Computed values

Q: What does PBEsol give for GeCO4 (Cc) (remark: doubtful)?
A: The mean Ge-site bond distance (CN = 4) is 1.767 angstrom.